Calculated properties

[HSE06 hybrid DFT] MgCd₂ZnTe₄ in Pm, Ag incorporated on the Zn sublattice (Ag_{Zn}), substitution level 1/4: calculated max. energy gap near EF = 1.743 eV, calculated HOMO-LUMO gap = 0.000 eV
[HSE06 hybrid DFT] NbVO₅ in Pnma, Ta incorporated on the Nb sublattice (Ta_{Nb}), substitution level 1/4: calculated max. energy gap near EF = 3.417 eV, calculated HOMO-LUMO gap = 3.417 eV